Ni₂Si₄Zr₃ [C2/m, monoclinic] by HISS -> density of states N(E) averaged over approximately EF ± 0.4 eV 0.262 states/eV per atom
K2ZnTe2 [C2/c], neutral Te vacancy, 30-atom cell, from the pure elements by DFT-PBEsol -> defect formation enthalpy ΔHf 2.58 eV
GaAl2P3 [P63mc], neutral P vacancy (next to 4 Al), 36-atom cell by MVS -> net spin magnetisation per cell 1.016 Bohr magnetons, largest local spin magnetic moment μ_spin 0.076 Bohr magnetons
AlCr₆P [Pm3̄, cubic], Bi incorporated on the P sublattice (BiP), 1 out of 4 by DFT (LDA) (remark: doubtful: it includes the strain energy of another functional's geometry) -> substitutional energy 4.84 eV
InNi₆PdSbSn₃ [Pmm2, orthorhombic] by PET-OMat-S (machine-learned potential) -> ΔEf -0.20 eV/atom
HfNiSi₂Ta [C2/m, monoclinic], (010)-oriented surface, 5.7 Å slab by SOGGA (remark: doubtful: it includes the strain energy of another functional's geometry) -> surface formation energy 2.83 J/m2
ZrIn6 [Fm-3m] by MS-B86bl -> density of states N(E) averaged over approximately EF ± 0.4 eV 0.532 states/eV per atom
beta-cristobalite silicon dioxide [I4̄2d, tetragonal], Ir incorporated on the Si sublattice (IrSi), dopant: Ir, 12.5% by DFT-HSE06 -> lattice parameter a 4.992 angstrom, c lattice constant 7.750 angstrom, ⟨d⟩ from the doped site to its 4 NNs 1.887 angstrom, lattice volume change on a per-atom basis 4.725 %
AgBiS₄Sn [Imma, orthorhombic], Sb incorporated on the Sn sublattice (SbSn), 1 out of 4 by DFT-r2SCAN -> substitutional energy 1.04 eV
Ga₅Mg [C2/m, monoclinic] by DFT (LDA) -> density of states N(E) averaged over approximately EF ± 0.2 eV 0.346 states/eV per atom
SiTaZr, thin film exposing the (001) face, thickness: approx. 7 Å, indexing: ordered cell, substitution: Nb for outermost Zr by HSE03+SOC -> work function 3.77 eV
C₃SiTa₂W₂ [C2/m, monoclinic], (010)-oriented surface, 4.6 Å slab by DFT-PBEsol -> work function 4.63 eV
IrRhPd [P-3m1], (10-10) surface, 4.7 Å film by DFT-r2SCAN -> work function 5.16 eV
AuKSe [Cmcm, orthorhombic], Zn incorporated on the Au sublattice (ZnAu), 1 out of 8 by optB88-vdW (remark: doubtful: it includes the strain energy of another functional's geometry) -> substitutional energy 1.09 eV
Ca₄CdCu₃O₈ [I4/mmm, tetragonal] by AM05 (remark: doubtful: it includes the strain energy of another functional's geometry) -> ΔH_mix relative to CaCuO₂ (P4/mmm) and CaCdO₂ (P4/mmm) -2.177 meV atom⁻¹
AlGa₂P₃ [Cc, monoclinic], (010)-oriented surface, 5.8 Å slab by DFT (LDA) -> electron affinity χ 5.14 eV
MgMn2Cl6 [C2/m], sheet, 2 layers by DFT-r2SCAN (remark: not the ground state) -> ionization potential (IP) 6.88 eV
InSe₄Y₅ [I4/m, tetragonal], (001)-oriented surface, 8.7 Å slab by r2SCAN+D3(BJ)-ATM -> surface formation energy 0.76 J/m2
Y3CuZn2 [P4/mmm], (101) surface, 13.2 Å film by DFT (LDA) (remark: doubtful: it includes the strain energy of another functional's geometry) -> surface formation energy 1.47 J/m2
Fr2TeS2 [Cmc21] by DFT-PBEsol -> electron effective mass 0.55 mₑ
Cs₂NiRh₂S₄ [Fmmm, orthorhombic], (110)-oriented surface, 5.1 Å slab by DFT-PBEsol -> work function 3.01 eV
IrPtW₂ [P4/mmm, tetragonal], (110)-oriented surface, 5.8 Å slab by r2SCAN+rVV10+SOC -> surface formation energy 3.76 J/m2
Br₅PRb₂ [I4mm, tetragonal], (100)-oriented surface, 11.6 Å slab by DFT-HSE06 -> ionization potential (IP) 6.21 eV
Co₆NiPd [P3m1, trigonal], (112̄0)-oriented surface, 5.0 Å slab by r2SCAN+rVV10 -> net spin moment 1.58 μ_B/atom